Calculated properties

With r²SCAN + SOC, we obtain for holes in HgBeS2 in Pna21 a S (900 K, doping 1e+18 cm⁻³) of 726 μV/K, a S (900 K, doping 1e+19 cm⁻³) of 528 μV/K, a S (900 K, doping 1e+20 cm⁻³) of 333 μV/K and a S (900 K, doping 1e+21 cm⁻³) of 157 μV/K.
Calculations on BaSr3O4 in Pm-3m with DFT-r2SCAN yield an atomic volume of 18.3 Å3/atom.
Calculations on hexagonal Ba3As2P in No. 189 (300 K) with r²SCAN+rVV10 yield a lattice contribution to the thermal conductivity of 2.6 W/(m K), an isotope-pure lattice thermal conductivity (LTC) of 2.6 W/(m K), a phonon thermal conductivity for a grain size of 100 nm of 1.8 W/(m K), a thermal diffusivity α (lattice only) of 2.2 mm²/s, a constant-volume volumetric heat capacity ρc_v of 1.15 MJ/(m³ K) and an anharmonic phonon linewidth as a percentage of phonon frequency (weighted by heat capacity) of 1.9.
With DFT-r2SCAN, we obtain for hexagonal K3Ta3O6(BO3)2 in No. 189 a peak electromechanical coupling k² of the shear thickness mode of 0.7 %, a highest e31,f under substrate clamping of 0.49 C/m2 and a maximum piezoelectric energy-harvesting figure of merit (FOM) of 1.3 GPa.